Crystal & Symmetry & Case & Theory & Remark & ΔEf [eV] \\
\hline
ZrSnTe & P4/nmm & neutral v_Te defect, Te-rich conditions & DFT-r2SCAN & - & 3.2 \\
Y6Zn23P & Fm-3m & neutral v_Zn defect, 32f position, fractional coordinates 0.13, 0.13, 0.13, zinc-rich environment & DFT-r2SCAN & - & 0.8 \\
VPd6Cu & P4/mmm & neutral Pd vacancy, site 1c at 0.5 0.5 0, Pd-rich & DFT-r2SCAN & - & 1.4 \\
Y2FeIr4Ge3 & P-4m2 & neutral Y vacancy, Y-rich & DFT-r2SCAN & - & 4.3 \\
BaNd2O4 & Pnma & neutral v_Nd defect, Nd-rich chemical potential, lattice site 4c, frac. coords. [0.08, 0.25, 0.39] & DFT-r2SCAN & - & 11.8 \\
Co2V2O7 & P21/c & neutral O vacancy, site 4e at 0.32 0.63 0.65, O-rich & r2SCAN+U & - & 3.7 \\
La3NbO7 & Cmcm & neutral v_La defect, 8g site at (0.23, 0.3, 0.25), under La-rich conditions & DFT-r2SCAN & - & 12.1 \\
In3S4 & Fd-3m & neutral v_S defect, S-rich conditions & DFT-r2SCAN & Another defect let the crystal relax to a form that is 10 meV per atom lower, so the crystal may be unstable, though in a metal so small a gain may come from the sampling of k-points & 0.3 \\
chalcopyrite ZnSnAs2 & - & neutral v_As defect, As-rich conditions & r2SCAN+rVV10 & - & 2.0 \\
Cr2B & Fddd & neutral v_Cr defect, 16g site at (0.12, 0.12, 0.54), under Cr-rich conditions & DFT-r2SCAN & - & 3.0 \\
SrNb4O11 & P6322 & neutral Nb vacancy, site 6g at 0.64 0 0, Nb-rich & DFT-r2SCAN & - & 13.7 \\
MgZnTeSe & R3m & neutral Te vacancy, Te-rich & r2SCAN+rVV10 & - & 3.6 \\